With AM05, we obtain for Ni<sub>2</sub>InSn<sub>3</sub> [Pn-3m, no. 224] a DOS within ~0.4 eV of E<sub>F</sub> of 0.353 states/eV per atom. Calculations on W<sub>2</sub>Re<sub>2</sub>S<sub>5</sub>Te<sub>3</sub> [P3m1, no. 156] (-1% biaxial strain in the (0001) plane) with SCAN+rVV10 yield a DOS within ~0.4 eV of E<sub>F</sub> of 0.321 states/eV per atom, a strain energy of 2.861 meV per atom and a mean biaxial stress (tension positive) of -2.330 GPa. With DFT (PBEsol), we obtain for Sc<sub>5</sub>GeSeS<sub>4</sub> [C2/m, no. 12] (+1.2% biaxial strain in the (010) plane) a DOS within ~0.4 eV of E<sub>F</sub> of 0.220 states/eV per atom, a strain energy of 3.355 meV per atom and a mean biaxial stress (tension positive) of 2.212 GPa. With DFT (PBEsol), we obtain for Nb<sub>11</sub>W [Cmmm, no. 65] a DOS within ~0.4 eV of E<sub>F</sub> of 1.298 states/eV per atom, a polycrystalline shear modulus in the Voigt-Reuss-Hill approximation of 33.52 GPa, a polycrystalline Young's modulus (Hill) of 95.00 GPa, a Poisson's ratio (Voigt–Reuss–Hill average) of 0.417, an isotropic aggregate V<sub>P</sub> of 4.946 km/s and a shear sound speed (polycrystalline) of 1.865 km/s. With r²SCAN+rVV10, we obtain for MnTe<sub>2</sub> [C2/m, no. 12] a DOS within ~0.4 eV of E<sub>F</sub> of 0.378 states/eV per atom, a DOS spin polarization near E<sub>F</sub> of 61.66 % and a largest local magnetic moment (spin contribution) of 3.570 μB. As measured, MnTe2 (cubic, Pa-3) has an ordered moment of 5 μB (for Mn, 4.2 K). Calculations on Ti<sub>4</sub>Co<sub>2</sub>CuIn<sub>4</sub> [P2/m, no. 10] with BEEF-vdW yield a DOS within ~0.4 eV of E<sub>F</sub> of 0.777 states/eV per atom. With optB86b-vdW, we obtain for HfNb<sub>3</sub>O<sub>8</sub> [R-3m, no. 166] (+2% biaxial strain in the (0001) plane) a DOS within ~0.4 eV of E<sub>F</sub> of 0.643 states/eV per atom. With DFT (PBEsol), we obtain for CaZnTi<sub>4</sub>O<sub>8</sub> [Amm2, no. 38] a DOS within ~0.4 eV of E<sub>F</sub> of 0.428 states/eV per atom.